{"compound": "reaction Ru(EtCp)2* → Ru(cyclo[C(CHCH3)CHCHCHCH])(EtCp)* + H* on Ru(10-11)", "method": "RPBE//rev-vdW-DF2", "ETS relative to the gas-phase reactant [eV]": 1.23}
{"compound": "bcc molybdenum", "system": "diffusion of Mo-site W via Mo vacancies, path: the lowest for long-range travel", "method": "GGA-PBEsol", "remark": "a rival form or path lies close; this method missed its lab check", "minimum eigenvalue of ΔPij = Pij(saddle) − ⟨Pij(ground state)⟩, averaged over orientations, P being the elastic dipole tensor (positive for expansion) [eV]": -4.9, "intermediate principal value of the saddle-point elastic dipole tensor relative to the orientation-averaged ground state (positive = expansive) [eV]": 2.0, "largest eigenvalue of ΔPij = Pij(saddle) − ⟨Pij(ground state)⟩ averaged over orientations (positive for lattice expansion) [eV]": 2.0}
{"compound": "adsorption structure of GeH4 on bare, non-hydroxylated α-Al2O3(0001)", "system": "intact molecule, surface coverage 0.73 nm^-2", "method": "RPBE-D3//r2SCAN+rVV10", "remark": "not checked against measurements", "binding energy to the surface (negative if bound) [eV]": -0.49}
{"compound": "amorphous In-Ga oxide (In:Ga = 2:1)", "system": "In atom (neighbours O at 2.09, 2.10, 2.10, 2.18 and 2.24 Å; nearest metal Ga at 3.06 Å; 2.33 Å from the defect) at an O vacancy (charge +1; the missing O was bonded to 3 In; nearest metals In at 1.9 Å, In at 2.1 Å, In at 2.3 Å, In at 3.4 Å and In at 3.4 Å)", "method": "HSE06 on r2SCAN geometries", "remark": "not checked against measurements; a learned potential made the glass; this method's Ga and In couplings were 30 to 70% too small in two measured radicals; the isotropic part lacks core polarization; this form is never the stable one in HSE06", "Fermi contact term for ¹¹⁵In [MHz]": 72.3, "principal value of A(¹¹⁵In) with the smallest magnitude [MHz]": 69.6, "¹¹⁵In hyperfine interaction along the principal axis of second-strongest coupling [MHz]": 70.4, "largest-magnitude principal value of the ¹¹⁵In hyperfine tensor [MHz]": 77.1}
{"compound": "non-crystalline In–Ga–Zn oxide with [In]:[Ga]:[Zn] = 5:1:6", "system": "O atom (neighbours Zn at 1.91 Å (which has 3 O), Ga at 2.00 Å (5 O), In at 2.20 Å (7 O), In at 2.55 Å (5 O); 2.71 Å from the defect) at an O vacancy holding one H (charge -1; as H on metal; the missing O was bonded to 3 In; nearest metals In at 1.9 Å, In at 2.2 Å, In at 2.4 Å, In at 2.5 Å and Ga at 3.6 Å)", "method": "HSE06 ΔSCF on r2SCAN geometries", "remark": "not checked against measurements; a learned potential made the glass; it may ionize in a larger cell; metals trap two of the electrons, and in HSE06 such forms are almost never as stable as charge +1; includes a lasting rearrangement of the glass; without the cell's charged background, about 0.2 eV higher per unit of positive charge", "O 1s XPS binding energy shift vs. the mean over O atoms in the defect-free film [eV]": 0.09}
{"compound": "amorphous SiO2 with 4.1 OH per nm²", "system": "band of the Si-Cl stretch of Cl bonded to Si (mixed with the skeletal bend at SiH bonded to Cl and two O; one mode per cell) at the reacting site after the step O-SiHCl2* + H2O → O-SiHCl(OH)* + HCl (earlier: SiHCl3 binds at O-H and loses Cl as HCl), 1.5 nm² cell", "method": "GGA-PBEsol", "remark": "one small patch, and a learned potential made the glass; the product may have lower forms", "average length of the stretching bonds [Å]": 2.085}
{"compound": "Al(CH3)F2 adsorbed on W(110)", "method": "detailed balance with unit sticking on r2SCAN+rVV10//rev-vdW-DF2", "remark": "the same calculation in rev-vdW-DF2 missed its lab check on binding energies; some starts fell apart, so it may be short-lived", "log10 k_des (s⁻¹) at 200 °C": -5.9, "log10 k_des (s⁻¹) at 300 °C": -1.9, "log10 k_des (s⁻¹) at 400 °C": 0.9}
{"compound": "thermal ALD of Ir on Ir(111) using sequential pulses of Ir(EtCp)(COD), NH3 and H2", "system": "doses: 10 Pa for 2 s then 100 Pa for 10 s then 100 Pa for 10 s, with 5 s purges, cod: 1,5-cyclooctadiene", "method": "a mean-field microkinetic model on r2SCAN+rVV10//rev-vdW-DF2 (worse than guessing on published processes)", "remark": "this model missed its lab check; the model has no sink for the precursor's carbon, so any that stays limits growth; no growth of Ir, with solid C favoured; that may be false, as this functional puts deposition too far uphill", "net growth per cycle of iridium at a deposition temperature of 200 °C [atoms/nm²]": 0.00}
{"compound": "F adatom on the Al-terminated (100) surface of RuAl", "method": "rev-vdW-DF2", "shortest interfacial F–Al bond, adsorbate F to surface Al [Å]": 1.71}
{"compound": "the aqueous equilibrium [Si(C2H4NO2)(OH)5]²⁻ + C2H5NO2 ⇌ [Si(C2H4NO2)2(OH)4]²⁻ + H2O", "system": "ligand, in any protonation state: glycinate", "method": "DLPNO-CCSD(T)/CBS//B3LYP-D4 plus ωB97M-V/SMD solvation with no outer waters", "remark": "not checked against measurements, and ωB97M-V/SMD's mean absolute error on binding constants is 8.1 log units", "logarithmic equilibrium constant log K at 25 °C": 2.8}
{"compound": "gaseous NHtBu", "system": "name: tert-butylaminyl radical", "method": "ωB97M-V//ωB97X-D3(BJ)", "remark": "not checked against measurements", "adiabatic ionisation energy to the rearranged cation [eV]": 4.91, "vertical electron affinity EA_v [eV]": 0.58, "vertical detachment energy of the anion [eV]": 0.81}
{"compound": "gas-phase reaction Al(CH3CH(CH3)O)(CH3)2 + B(OH)(OSiH3)2 → Al(OB(OSiH3)2)(CH3CH(CH3)O)(CH3) + CH4", "system": "second reactant: a molecular model of boron's hydroxyl; surface modeled: silica", "method": "transition-state theory with Eckart tunneling on PBE0-D3(BJ)//ωB97X-D3(BJ)", "remark": "not checked against measurements; overstated, as the saddle lies below the reactants", "log10 of the high-pressure-limit rate constant (cm³ molecule⁻¹ s⁻¹) at 100 °C": -15.2, "log10 of the high-pressure-limit rate constant (cm³ molecule⁻¹ s⁻¹) at 200 °C": -15.6, "log10 of the high-pressure-limit rate constant (cm³ molecule⁻¹ s⁻¹) at 300 °C": -15.9, "log10 of the high-pressure-limit rate constant (cm³ molecule⁻¹ s⁻¹) at 400 °C": -16.0}